With r2SCAN+rVV10, we obtain for the (1 1 1) Sc6Ga2N surface (Fm-3m, No. 225) (5.0 Å film) a vacuum work function of 4.0 eV.
Calculations on the neutral point defect P_As (next to 2 Nb and 4 Ta) in Ta2Nb4As3P3 (Cm, No. 8) (36-atom cell, from the pure elements) with hybrid DFT (HSE06) (remark: doubtful: it includes the strain energy of another functional's geometry) yield an E_form of -0.6 eV.
With r2SCAN+rVV10, we obtain for the (1 0 0) Cd3Zn2Se2Te3 surface (Imm2, No. 44) (4.3 Å film) an electron affinity χ of 3.4 eV.
Calculations on ordered HfSe0.5S1.5 (Pm, No. 6) with PET-OMat-S+D3(BJ) (machine-learned potential) yield a Hill shear modulus of 23.61 GPa, a Hill Young's modulus E_H of 58.88 GPa, an enthalpy of mixing ΔH_mix from the R-3m end members HfS2 and HfSe2 of 2.042 meV atom⁻¹ and a Poisson's ratio from the Hill-averaged bulk and shear moduli of 0.247.
Calculations on NiCu (R-3m, No. 166) with hybrid DFT (HSE06) yield a net magnetization of 0.4 μB per atom.
Calculations on Sc3Ni7P4 (C2/m, No. 12) with hybrid DFT (HSE06) yield a N(E) within ~0.4 eV of E_F of 0.409 states/eV per atom.
With SCAN+rVV10, we obtain for the point defect Te_Bi in Cs2LiBi (Cmcm, No. 63) (1 in 8) (remark: doubtful: it includes the strain energy of another functional's geometry) a substitution energy E_sub of -1.0 eV.
Calculations on In3Te (Pnma, No. 62) with DFT (PBEsol) yield a N(E) within ~0.4 eV of E_F of 0.374 states/eV per atom.